First-principles data

According to HSE06-D3(BJ)//r2SCAN+rVV10, tricarbonyl(1,3-cyclohexadiene)ruthenium adsorbed on β-Si3N4(0001) with mixed OH/NH termination (6.0 and 6.0 groups per nm², respectively) (simulation cell cross-section 1.50 nm²) (remark: not checked against measurements; the slab has a lower form) has a non-dissociative adsorption energy (negative if bound) of -0.68 eV.
At the rev-vdW-DF2//r2SCAN+rVV10 level, tetrakis(dimethylamido)zirconium adsorbed on bare TiN(100) surface (simulation cell cross-section 1.16 nm²) (remark: not checked against measurements) shows a non-dissociative adsorption energy (negative if bound) of -2.66 eV.
At the r2SCAN+rVV10 level, tricarbonyl(trimethylenemethane)ruthenium adsorbed on a full inhibitor layer of methanesulfonic acid (bound by MeSO3H → CH3SO3* + ½ H2; 5.7 per nm²), less one molecule per cell, on bare Ru(0001) slab (simulation cell cross-section 1.57 nm²) (remark: not checked against measurements) shows a non-dissociative adsorption energy (negative if bound) of -0.66 eV.
According to ωB97M-V//r2SCAN+rVV10, (cyclopentadienyl)tris(dimethylamido)hafnium adsorbed on a full inhibitor layer of iodoethane (bound by EtI → C2H5* + I*; 1.7 per nm²) on a-HfO2 with a surface OH coverage of 6.7 per nm² (simulation cell cross-section 1.19 nm²) (remark: not checked against measurements; one patch of a glass that a learned potential made) has a non-dissociative adsorption energy (negative if bound) of -1.13 eV.
According to rev-vdW-DF2//r2SCAN+rVV10, bis(ethylcyclopentadienyl)ruthenium adsorbed on amorphous Si2N2O surface model with NH2, OH and NH groups at respective areal densities of 1.7, 3.4 and 3.4 nm⁻² (simulation cell cross-section 1.18 nm²) (remark: not checked against measurements; one patch of a glass that a learned potential made; the slab has a lower form) has a non-dissociative adsorption energy (negative if bound) of -0.84 eV.
According to HSE06-D3(BJ)//r2SCAN+rVV10, H2 adsorbed on a full inhibitor layer of butylphosphonic acid (bound by BuPO3H2 + OH* → PC4H10O3* + H2O; 5.4 per nm²) on a-Al2O3 with a surface OH coverage of 7.2 per nm² (simulation cell cross-section 1.11 nm²) (remark: r2SCAN+rVV10 missed its lab check on layers' densities and losses; one patch of a glass that a learned potential made; the reference surface relaxed to a lower form; the slab has a lower form) has a non-dissociative adsorption energy (negative if bound) of -0.10 eV.
According to rev-vdW-DF2//r2SCAN+rVV10, tetrakis(dimethylamido)hafnium adsorbed on a full inhibitor layer of ethanethiol (bound by EtSH → C2H5S* + ½ H2; 6.1 per nm²), less one molecule per cell, on bare W(110) (1.48 nm² cell) (remark: not checked against measurements) has a non-dissociative adsorption energy (negative if bound) of -0.47 eV.
According to r2SCAN+rVV10, N,N-dimethylaniline adsorbed on SiOCH model surface of methylated a-SiO2 (2.8 Si-CH3/nm², 1.4 OH/nm²) (simulation cell cross-section 1.45 nm²) (remark: not checked against measurements; one patch of a glass that a learned potential made; the slab may have a lower form) has a non-dissociative adsorption energy (negative if bound) of -0.89 eV.
At the optB88-vdW//r2SCAN+rVV10 level, HfCl4 adsorbed on a full inhibitor layer of butylphosphonic acid (bound by BuPO3H2 + OH* → PC4H10O3* + H2O; 3.4 per nm²), less one molecule per cell, on amorphous MoO3 slab with a surface OH density of 4.1 per nm², modeling the native oxide on molybdenum (simulation cell cross-section 1.46 nm²) (remark: not checked against measurements; includes a rearrangement of the surface; one patch of a glass that a learned potential made; the reference layer relaxed to a lower form) shows a non-dissociative adsorption energy (negative if bound) of -1.34 eV.
According to rev-vdW-DF2//r2SCAN+rVV10, tetrakis(dimethylamido)hafnium adsorbed on a full inhibitor layer of hexanethiol (bound by HexSH → C6H13S* + ½ H2; 6.1 per nm²), less one molecule per cell, on bare Cu(111) slab (simulation cell cross-section 1.48 nm²) (remark: not checked against measurements) has a non-dissociative adsorption energy (negative if bound) of -0.52 eV.
At the optB88-vdW//r2SCAN+rVV10 level, MoCl5 adsorbed on a full inhibitor layer of aniline (bound by aniline + OH* → C6H6N* + H2O; 2.3 per nm²) on hydroxylated monoclinic ZrO2(-111), with 4.5 bridging OH per nm² (1.33 nm² cell) (remark: not checked against measurements) shows a non-dissociative adsorption energy (negative if bound) of -1.85 eV.
According to rev-vdW-DF2//r2SCAN+rVV10, tetrakis(dimethylamido)hafnium adsorbed on a full inhibitor layer of acetic acid (bound by AcOH → C2H3O* + O* + ½ H2; 3.9 per nm²) on bare Mo(110) slab (simulation cell cross-section 1.54 nm²) (remark: not checked against measurements) has a non-dissociative adsorption energy (negative if bound) of -0.76 eV.
According to optB88-vdW//r2SCAN+rVV10, tetrakis(dimethylamido)molybdenum adsorbed on bare Pt(111) (1.07 nm² cell) (remark: not checked against measurements; its electronic state is in doubt) has a non-dissociative adsorption energy (negative if bound) of -3.67 eV.